First-principles data

* magnesium zinc selenide (MgZn7Se8) (F-43m, cubic): r²SCAN density 4.99 g/cm³, formation energy with respect to competing phases 9 meV/atom, E_coh 2.93 eV/atom
* Mo-Rh compound Mo3Rh (Pm-3n, cubic), spin polarization neglected: r²SCAN density 10.67 g/cm³, E_coh 5.57 eV/atom, density of states at the Fermi level 1.31 per eV per atom
* cerium aluminum silicide (Ce3Al4Si6) (P-3m1, trigonal): r²SCAN density 4.24 g/cm³, formation energy with respect to competing phases -1 meV/atom, E_coh 4.67 eV/atom, density of states at the Fermi level 0.43 per eV per atom
* Bi4TeS5 (P2_1/m, monoclinic): r2SCAN+rVV10 density 6.80 g/cm³, formation energy with respect to competing phases 37 meV/atom, E_coh 3.20 eV/atom
* Cu2ZnSiSeS3 (Cm): r2SCAN+rVV10 density 4.46 g/cm³, formation energy with respect to competing phases 9 meV/atom, E_coh 3.95 eV/atom
* Ti-Fe compound TiFe5 (Cmmm, orthorhombic): r²SCAN density 7.46 g/cm³, formation energy with respect to competing phases 33 meV/atom, E_coh 4.74 eV/atom, density of states at the Fermi level 0.65 per eV per atom
* YSbO4 (P2_1/c, monoclinic), spin polarization neglected: r²SCAN density 6.09 g/cm³, E_coh 5.63 eV/atom
* hexagonal close-packed Ni: r²SCAN density 9.24 g/cm³, formation energy with respect to competing phases 47 meV/atom, E_coh 4.61 eV/atom, density of states at the Fermi level 1.53 per eV per atom [experimental value: Ni (Fm-3m): cohesive energy 4.44 eV per atom (extrapolated to 0 K); Ni (cubic, Fm-3m): density 8.9 g/cm³ (293 K)]
* zirconium rhenium oxide (Zr7ReO16) (P1, triclinic): r²SCAN density 6.52 g/cm³, formation energy with respect to competing phases 77 meV/atom, E_coh 7.27 eV/atom
* Ba2ZnGa (P21/m): revTPSS density 5.10 g/cm³, density of states at the Fermi level 0.81 per eV per atom
* Y-Th-Bi compound Y3ThBi4 (Cmmm, orthorhombic): r2SCAN+rVV10 density 8.69 g/cm³, formation energy with respect to competing phases 1 meV/atom, E_coh 4.73 eV/atom, density of states at the Fermi level 0.29 per eV per atom
* NaMoO3 (P21/c): r2SCAN+U density 4.88 g/cm³, formation energy with respect to competing phases 59 meV/atom, density of states at the Fermi level 0.10 per eV per atom
* zirconium tantalum carbide (Zr2TaC2) (Pmmm, orthorhombic): r²SCAN density 8.84 g/cm³, formation energy with respect to competing phases 158 meV/atom, E_coh 7.62 eV/atom, density of states at the Fermi level 0.33 per eV per atom
* full-Heusler Co2MnGe: r²SCAN density 8.87 g/cm³, formation energy with respect to competing phases -44 meV/atom, E_coh 4.41 eV/atom, density of states at the Fermi level 0.31 per eV per atom
* 1T-GeS2 (P-3m1, trigonal), spin polarization neglected: r2SCAN+rVV10 density 3.82 g/cm³, E_coh 3.69 eV/atom [experimental value: GeS2 (phase not stated): density 3.01 g/cm³, cohesive energy 3.63 eV per atom (heats of formation)]
* Ta2NbB4 (Immm): r²SCAN density 11.41 g/cm³, formation energy with respect to competing phases -3 meV/atom, E_coh 7.57 eV/atom, density of states at the Fermi level 0.25 per eV per atom